Calculated properties

## Sr5Ga2 [Ibam]
r2SCAN meta-GGA results
Im ε_inter at ħω = 3 eV: 6.7
Im ε_inter at ħω = 5 eV: 2.4

## Mg3NiPt2 [Cmmm]
r2SCAN meta-GGA results
Im ε_inter at ħω = 3 eV: 9.1
Im ε_inter at ħω = 5 eV: 5.1

## Nb4GeC2N [P-6m2]
r2SCAN meta-GGA results
average QTAIM atomic volume of Nb: 12.0 Å3
average QTAIM atomic volume of Ge: 20.0 Å3
average QTAIM atomic volume of C: 11.1 Å3
average QTAIM atomic volume of N: 12.1 Å3

## Sc4C7 [P21/c]
r2SCAN meta-GGA results
elastic shear modulus: 85.6 GPa
Young's modulus E: 213 GPa
Poisson ratio: 0.24
ρ: 3.36 g/cm³
bulk modulus (K): 136 GPa
universal anisotropy index (5G_V/G_R + K_V/K_R − 6): 0.29